{"formula": "YSeF", "sg": "P4/nmm", "xc": "HSE06", "unit cell dimension a [Å]": 3.865, "c-axis length [Å]": 7.082, "theoretical density [g cm⁻³]": 5.867, "average distance from each atom to its closest neighbor [Å]": 2.612, "separation of the closest pair of atoms [Å]": 2.463}
{"formula": "intermetallic Rh3Sn4", "sg": "R-3m", "case": "substitutional Co on the Rh site (Co_{Rh}) (next to 2 Rh and 6 Sn), 1 in 12", "xc": "r2SCAN", "unit cell dimension a [Å]": 4.108, "c-axis length [Å]": 28.65, "average nearest-neighbor distance at the 8-coordinate dopant site [Å]": 2.669, "relative change in mean atomic volume [%]": -0.733}
{"formula": "pyrite-type PbO2", "case": "substitutional Zn on the Pb site (Zn_{Pb}), 12.5% Zn", "xc": "r2SCAN", "unit cell dimension a [Å]": 5.325, "average nearest-neighbor distance at the 6-coordinate dopant site [Å]": 2.107, "relative change in mean atomic volume [%]": -2.341}
{"formula": "intermetallic RuCo4Ni", "sg": "Amm2", "xc": "r2SCAN", "unit cell dimension a [Å]": 4.090, "b [Å]": 2.518, "c-axis length [Å]": 13.12, "theoretical density [g cm⁻³]": 9.718, "average distance from each atom to its closest neighbor [Å]": 2.465, "separation of the closest pair of atoms [Å]": 2.439}
{"formula": "intermetallic Pt2Sn", "sg": "I4/mmm", "xc": "r2SCAN", "unit cell dimension a [Å]": 3.960, "c-axis length [Å]": 7.372, "theoretical density [g cm⁻³]": 14.62, "average distance from each atom to its closest neighbor [Å]": 2.705, "separation of the closest pair of atoms [Å]": 2.705}
{"formula": "Ca2ScPt4Si3 (calcium scandium platinum silicide)", "sg": "C222", "xc": "PBEsol", "unit cell dimension a [Å]": 5.833, "b [Å]": 5.873, "c-axis length [Å]": 10.52}
{"formula": "MgCr3VS8 (magnesium chromium vanadium sulfide)", "sg": "R3m", "case": "substitutional Sn on the Cr site (Sn_{Cr}), 1 in 6", "xc": "r2SCAN", "unit cell dimension a [Å]": 7.186, "c-axis length [Å]": 17.03, "average nearest-neighbor distance at the 6-coordinate dopant site [Å]": 2.546, "relative change in mean atomic volume [%]": 3.384}
{"formula": "intermetallic Ag5Al3", "sg": "I4mm", "case": "substitutional Li on the Ag site (Li_{Ag}) (site 2 of 4), 20% Li", "xc": "r2SCAN", "unit cell dimension a [Å]": 4.067, "c-axis length [Å]": 15.73, "average nearest-neighbor distance at the 12-coordinate dopant site [Å]": 2.809, "relative change in mean atomic volume [%]": -1.785}
{"formula": "intermetallic Fe3Co2Ni3", "sg": "P4mm", "xc": "PBEsol", "unit cell dimension a [Å]": 2.438, "c-axis length [Å]": 14.37}
{"formula": "Mg2Cd2Se3Te", "sg": "C2", "case": "substitutional Cu on the Cd site (Cu_{Cd}), 12.5% Cu", "xc": "r2SCAN", "unit cell dimension a [Å]": 13.54, "b [Å]": 6.139, "c-axis length [Å]": 6.143, "average nearest-neighbor distance at the 4-coordinate dopant site [Å]": 2.491, "relative change in mean atomic volume [%]": -1.885}
{"formula": "intermetallic PdAlPb", "sg": "F-43m", "xc": "r2SCAN", "unit cell dimension a [Å]": 6.334, "theoretical density [g cm⁻³]": 8.901, "average distance from each atom to its closest neighbor [Å]": 2.743, "Pd–neighbour distance averaged over the 8 closest atoms [Å]": 2.743}
{"formula": "Ir2Zn2Ga", "sg": "P4/mbm", "case": "Al substituting for Zn, 1 in 12", "xc": "r2SCAN", "unit cell dimension a [Å]": 6.295, "c-axis length [Å]": 3.851, "average nearest-neighbor distance at the 15-coordinate dopant site [Å]": 2.965, "relative change in mean atomic volume [%]": -0.173}
{"formula": "CaMnRuGe2 (calcium manganese ruthenium germanide)", "sg": "I-4m2", "xc": "PBEsol", "unit cell dimension a [Å]": 4.009, "c-axis length [Å]": 10.73, "theoretical density [g cm⁻³]": 6.576, "average distance from each atom to its closest neighbor [Å]": 2.570, "separation of the closest pair of atoms [Å]": 2.433}
{"formula": "V4SiSb2", "sg": "C2/c", "case": "substitutional Ga on the Si site (Ga_{Si}), 1 in 4", "xc": "r2SCAN", "unit cell dimension a [Å]": 10.91, "b [Å]": 9.856, "c-axis length [Å]": 4.670, "average nearest-neighbor distance at the 10-coordinate dopant site [Å]": 2.487, "relative change in mean atomic volume [%]": 0.467}
{"formula": "intermetallic Mg14InGa", "sg": "P4/mmm", "xc": "r2SCAN", "unit cell dimension a [Å]": 6.293, "c-axis length [Å]": 8.874}
{"formula": "intermetallic Ti5Pt3", "sg": "Cmmm", "xc": "r2SCAN", "unit cell dimension a [Å]": 7.845, "b [Å]": 8.212, "c-axis length [Å]": 3.916}
{"formula": "intermetallic CsNa2Bi", "sg": "P-3m1", "xc": "HSE06", "unit cell dimension a [Å]": 5.607, "c-axis length [Å]": 11.75, "theoretical density [g cm⁻³]": 4.026, "average distance from each atom to its closest neighbor [Å]": 3.359, "separation of the closest pair of atoms [Å]": 3.211}
{"formula": "Li2MgBr4 (lithium magnesium bromide)", "sg": "Cmmm", "case": "substitutional Bi on the Mg site (Bi_{Mg}), 1 in 8", "xc": "HSE06", "unit cell dimension a [Å]": 7.848, "b [Å]": 11.03, "c-axis length [Å]": 3.963, "average nearest-neighbor distance at the 6-coordinate dopant site [Å]": 2.997, "relative change in mean atomic volume [%]": 2.733}
{"formula": "AgInTe2", "sg": "I-42d", "case": "Be substituting for In, 1 in 8", "xc": "r2SCAN", "unit cell dimension a [Å]": 6.470, "c-axis length [Å]": 12.63, "average nearest-neighbor distance at the 4-coordinate dopant site [Å]": 2.488, "relative change in mean atomic volume [%]": -3.271}
{"formula": "intermetallic Zr3Fe2Rh", "sg": "P4/mmm", "xc": "r2SCAN", "unit cell dimension a [Å]": 3.219, "c-axis length [Å]": 9.736, "theoretical density [g cm⁻³]": 8.036, "average distance from each atom to its closest neighbor [Å]": 2.765, "separation of the closest pair of atoms [Å]": 2.734}
{"formula": "intermetallic AuCuInSn3", "sg": "P3m1", "case": "substitutional Bi on the Sn site (Bi_{Sn}) (site 4 of 6), 1 in 18", "xc": "r2SCAN", "unit cell dimension a [Å]": 4.414, "c-axis length [Å]": 16.76, "average nearest-neighbor distance at the 3-coordinate dopant site [Å]": 2.812, "relative change in mean atomic volume [%]": 0.755}
{"formula": "Cr2GaC MAX phase", "case": "substitutional Be on the Ga site (Be_{Ga}), 1 in 8", "xc": "r2SCAN", "unit cell dimension a [Å]": 2.833, "c-axis length [Å]": 12.36, "relative change in mean atomic volume [%]": -1.268}
{"formula": "CuAl2-type FeGe2", "case": "substitutional Au on the Fe site (Au_{Fe}), 1 in 8", "xc": "r2SCAN", "unit cell dimension a [Å]": 5.970, "c-axis length [Å]": 5.025, "average nearest-neighbor distance at the 10-coordinate dopant site [Å]": 2.695, "relative change in mean atomic volume [%]": 3.881}
{"formula": "Cu2HgSnSe2Te2", "sg": "C2", "case": "In substituting for Sn, 16.7% In", "xc": "r2SCAN", "unit cell dimension a [Å]": 13.36, "b [Å]": 6.044, "c-axis length [Å]": 6.048, "average nearest-neighbor distance at the 4-coordinate dopant site [Å]": 2.707, "relative change in mean atomic volume [%]": -0.153}
{"formula": "Ca2NbPt3Ge4 (calcium niobium platinum germanide)", "sg": "P-4m2", "xc": "r2SCAN", "unit cell dimension a [Å]": 4.185, "c-axis length [Å]": 10.94}
{"formula": "In5AlP5As", "sg": "Cm", "case": "substitutional C on the P site (C_{P}) (site 1 of 5), 1 in 15", "xc": "r2SCAN", "unit cell dimension a [Å]": 13.63, "b [Å]": 4.075, "c-axis length [Å]": 11.71, "average nearest-neighbor distance at the 4-coordinate dopant site [Å]": 2.132, "relative change in mean atomic volume [%]": -2.760}
{"formula": "IOF3", "sg": "P212121", "case": "substitutional Sn on the I site (Sn_{I}), 12.5% Sn", "xc": "r2SCAN+D3(BJ)", "unit cell dimension a [Å]": 5.067, "b [Å]": 5.617, "c-axis length [Å]": 10.64, "average nearest-neighbor distance at the 4-coordinate dopant site [Å]": 1.967, "relative change in mean atomic volume [%]": -1.095}
{"formula": "intermetallic CrPt3", "sg": "I4/mmm", "case": "substitutional Co on the Pt site (Co_{Pt}) (site 1 of 2), 1 in 24", "xc": "r2SCAN", "unit cell dimension a [Å]": 3.878, "c-axis length [Å]": 7.834, "average nearest-neighbor distance at the 12-coordinate dopant site [Å]": 2.714, "relative change in mean atomic volume [%]": -0.611}
{"formula": "BeCdSe2 (beryllium cadmium selenide)", "sg": "Pmn21", "xc": "r2SCAN", "unit cell dimension a [Å]": 3.919, "b [Å]": 8.097, "c-axis length [Å]": 5.617}
{"formula": "Bi4Sb2S2Te7", "sg": "P1", "case": "substitutional Sn on the Bi site (Sn_{Bi}) (site 3 of 4), 1 in 8", "xc": "rVV10", "unit cell dimension a [Å]": 4.338, "b [Å]": 11.31, "c-axis length [Å]": 11.55, "average nearest-neighbor distance at the 6-coordinate dopant site [Å]": 3.039, "relative change in mean atomic volume [%]": -0.680}
{"formula": "GdIr2", "sg": "Fd-3m", "case": "Zr substituting for Gd, 1 in 8", "xc": "PBEsol", "unit cell dimension a [Å]": 7.493, "average nearest-neighbor distance at the 16-coordinate dopant site [Å]": 3.108, "relative change in mean atomic volume [%]": -0.788}
{"formula": "Be3ZnTe4", "sg": "P-43m", "case": "Au substituting for Be, 1 in 12", "xc": "r2SCAN", "unit cell dimension a [Å]": 5.806, "average nearest-neighbor distance at the 4-coordinate dopant site [Å]": 2.692, "relative change in mean atomic volume [%]": 1.607}